Calculated properties

formula  system  theory  remark  back bonds broken per computational cell
hydroxylated α-Al2O3(0001), with 15.3 bridging OH per nm², after replacing 0.7 OH per nm² by F  1.37 nm² cell  r²SCAN+rVV10  -  0.0
rearranged form of bare monoclinic HfO2(001), after replacing 5.7 O per nm² by S  in-plane supercell area: 1.05 nm2  r²SCAN+rVV10  a rebuilt layer, which a real surface needn't reach  2